Calculated properties

Q: What does HSE06 on r²SCAN geometries give for an O vacancy (charge +1; the missing O was bonded to 1 Ga and 2 Zn; nearest metals Zn at 1.6 Å, Ga at 1.8 Å, Zn at 2.4 Å, Ga at 3.2 Å and Zn at 3.4 Å) in amorphous Ga-Zn mixed oxide with a molar Ga-to-Zn ratio of 1:2 (remark: not checked against measurements; a learned potential made the glass; this form is never the stable one in HSE06)?
A: The second-moment width √M_2 of the full In, Ga and H ESR hyperfine envelope is 56.5 mT, the standard deviation of the full EPR spectrum due to In, Ga and H hyperfine splittings excluding the largest-contributing nucleus is 1.0 mT and the effective fraction of the ~160-atom cell over which the spin is delocalised (participation ratio) is 0.045.

Q: What does PBEsol + Boltzmann transport with a constant mean free path give for Nb₅Ge₃B (P6₃/mcm, #193) (r2SCAN structure) (remark: the same calculation in r2SCAN missed its lab check; a component's sign depends on the scattering that is assumed)?
A: The ordinary low-field Hall coefficient R_H for B ∥ a at 295 K (negative for electrons) is -1.35 ×10⁻¹⁰ m³/C, the normal Hall coefficient at 295 K in a weak magnetic field parallel to c (negative for n-type conduction) is 1.81 ×10⁻¹⁰ m³/C and the directionally averaged low-field Hall coefficient R_0 at T = 295 K is -0.299 ×10⁻¹⁰ m³/C.

Q: What does ωB97M-V/C-PCM//B3LYP-D4 give for Si-O hydrolysis in SiF₃-OSi(NH₂)₃ (SiON cluster model, aqueous, H₃PO₄-assisted) (3 further explicit waters, etchant at 1 mol/L, associative path) (remark: this method missed its lab check; the change with temperature is unreliable)?
A: The common logarithm of the transition-state theory (TST) rate per bond per second in 1 molar etchant at 80 °C is 7.6 and the common logarithm of the transition-state theory (TST) rate per bond per second in 1 molar etchant at 160 °C is 6.7.

Q: What does r²SCAN with HSE06 band edges give for K in an interstitial position in anatase (TiO₂) (in the growth that favours it most, with chemical potentials relative to the elements of -1.66 eV for K) (remark: a lower state may be missing; not checked against measurements)?
A: The formation energy in the +1 charge state with the Fermi level at the valence band maximum is 1.09 eV and the formation energy with the Fermi level at midgap is 2.91 eV.